First-principles data

compound, symmetry, method, bulk modulus [GPa]
Ag₅In₃Sr₂, "Ibam, #72", DFT (r2SCAN), 52
GeNiY₂, "P2₁/m, #11", DFT (r2SCAN), 83
BaGa₂Pt₂, "P2₁/c, #14", DFT (r2SCAN), 79
In₅Rh₂Sc₄, "P2/m, #10", DFT (r2SCAN), 79